Computed values

crystal & symmetry & theory & result \\
\hline
GdPt2Si2 & P4/nmm & r²SCAN & elastic stiffness C11 244 GPa; elastic stiffness C12 91.1 GPa; elastic stiffness C13 144 GPa; elastic stiffness C33 246 GPa; elastic stiffness C44 71.2 GPa; elastic stiffness C66 14.0 GPa \\
RbZn2(BO3)Cl2 & R32 & r²SCAN & elastic stiffness C11 94.3 GPa; elastic stiffness C12 38.8 GPa; elastic stiffness C13 20.5 GPa; elastic stiffness C33 28.8 GPa; elastic stiffness C44 7.1 GPa; elastic stiffness C14 3.9 GPa \\
Zr3Ni2Ge4 & C2/m & r²SCAN & elastic stiffness C46 5.0 GPa \\
Fe3Se4S2 & Pm & r²SCAN & elastic stiffness C46 -16.5 GPa \\